Calculated properties

amorphous InGaZnO4 of low density (4.75 g/cm³) was studied in r2SCAN (remark: a learned potential made the glass), where its average bonded In-O interatomic distance equals 2.150 angstrom, its average bonded Ga-O interatomic distance equals 1.864 angstrom, its average bonded Zn-O interatomic distance equals 1.982 angstrom, its average CN of In equals 5.05, its average CN of Ga equals 4.10 and its average CN of Zn equals 3.92.
Within harmonic transition-state theory on r2SCAN+rVV10//rev-vdW-DF2, the reaction Rh(EtCp)(cod)* → Rh(cyclo[C(CHCH3)CHCHCHCH])(cod)* + H* on Rh(111) precovered with 1.3 (EtCp) per nm² (1.57 nm² cell, cod: 1,5-cyclooctadiene) (remark: the same calculation in rev-vdW-DF2 missed its lab check on clean surfaces' barriers; any barrier to entering the layer is left out; the slab's lower magnetic state isn't used; may be too fast, as any rise to the separated fragments isn't counted) is found to have a decadic logarithm of the reactive sticking coefficient at 300 °C in the absence of blocking by the layer of 0.0.
SiClCH3 on the mixed nickel/silicon-terminated NiSi (111) surface was studied in optB88-vdW//rev-vdW-DF2 (remark: the same calculation in rev-vdW-DF2 missed its lab check), where its formation energy relative to CH4(g), SiH4(g), HCl(g) and H2(g) equals -1.61 eV.
Within PBEsol, randomly distributed H_N substitutional defects in hafnium nitride (HfN) in #225 (12.0 per 100 lattice sites, or 24% of the N sites) is found to have a minimum interatomic distance r_min for H-H pairs of 3.13 angstrom, a shortest H–N distance of 3.09 angstrom, a shortest H–Hf distance of 2.15 angstrom, a minimum interatomic distance r_min for N-N pairs of 3.09 angstrom, a shortest N–Hf distance of 2.17 angstrom and a minimum interatomic distance r_min for Hf-Hf pairs of 3.07 angstrom.
Within r2SCAN, interstitial Cu in monoclinic HfO2 in P21/c (remark: the spin is unsure; a lower state may be missing) is found to have a number of unpaired electrons (q = +3) of 0.0, a number of unpaired electrons (q = +2) of 1, a number of unpaired electrons (q = +1) of 0.0, a number of unpaired electrons (q = -1) of 0.0 and an on-site magnetic moment of Cu in the +2 charge state, integrated over the PAW sphere of 0.55 μB.
Within RPBE, Ni diffusion along the Σ9 (114)[1-10] symmetric tilt grain boundary in bcc W (remark: the same calculation in r2SCAN missed its lab check; may depend on the cell's width) is found to have a sum of migration energy along [22-1] and any defect formation energy of 4.21 eV, an activation energy in the easiest direction minus the bulk value of -2.73 eV and a Qgb − Qv + E_seg (minimum over directions, E_seg < 0 for segregation) of -4.18 eV.
Within rev-vdW-DF2//r2SCAN+rVV10, the etch step (*O)3SiF + CF4(g) → (*O)2SiF2 + *OCF3 (CF4 breaking the Si-O back bond) on a-SiO2 with 4.1 surface OH sites per nm² (at the Si that starts bonded to F at 1.56, O at 1.61, O at 1.62 and O at 1.63 Å, whose 1.63 Å bond breaks, 1.45 nm² cell) (remark: not checked against measurements; one patch of a glass that a learned potential made; one site of one small amorphous model; the surface is metastable, as it has a lower form) is found to have an energy change on adsorption of the intact reactant (negative if bound) of -0.52 eV and a reaction energy from separated reactants to product of -1.64 eV.
Within r2SCAN+rVV10, polar Pca2₁ Hf0.5Zr0.5O2 containing Y on 6.25% of cation sites together with compensating O-site vacancies on 1.56% of O sites (clamped to the polar phase's (111) plane at -2% biaxial strain, in its own lowest orientation, one quasi-random Hf15Zr15Y2O63 cell) (remark: not checked against measurements) is found to have an energy relative to the polar o-phase (Pca2_1) film of -0.6 meV per formula unit.
Within r2SCAN-D4/SMD//B3LYP-D4, Si–Cl bond rupture by F⁻(aq) in the post-halogen-etch silicon model cluster Si(SiH3)3–Cl (4 further explicit waters, etchant at 1 mol/L, associative path) (remark: this method missed its lab check) is found to have a ΔGRC relative to isolated reactants (T = 25 °C) of 28.2 kJ mol⁻¹, a ΔGIM relative to the sum of the isolated reactants (adduct intermediate, T = 25 °C) of -19.9 kJ mol⁻¹ and a G_rel of the product complex (25 °C, reference: infinitely separated reactants) of -27.7 kJ mol⁻¹.
Al on Si's site next to interstitial Co in diamond cubic Si in Fd-3m (charge 0, C3v symmetry, atom: the defect's Al, with 4 Si and 1 Co as neighbours) was studied in PBEsol at r2SCAN's lattice (remark: further local modes may be missing), where its Einstein frequency along the stiffest axis (all other atoms fixed, 64-site supercell) equals 426 cm-1.
HfO2 in the tetragonal P42/nmc structure with Be replacing 3.12% of the cations, charge-balanced by vacancies on 1.56% of the O sites (clamped to the polar phase's (001) plane at 0% biaxial strain, in its own lowest orientation, one quasi-random Hf31BeO63 cell) was studied in r2SCAN (remark: not checked against measurements; the tetragonal cell is distorted, and is tetragonal only on average), where its computed band-gap energy (counting any defect levels) equals 4.9 eV.
The reaction Si-Si + H2O → Si-OH + H-Si of one molecule with one Si-Si bond in a-Si:H with C_H = 10 at.% (simulation cell: H12Si108) (at one 2.37 Å bond picked as typical, with the attacked Si bonded to 4 Si, and the leaving Si to 4 Si at angles of 90°, 96° and 116° to the bond) was studied in PBE0-D3(BJ) on r2SCAN+rVV10 geometries (remark: a learned potential made the glass), where its computed gamma-point energy gap of the simulation cell before exposure to the molecule equals 2.33 eV, its computed Eg(Γ) of the cell in the reactant complex equals 2.31 eV and its computed zone-center band gap of the reacted supercell equals 2.33 eV.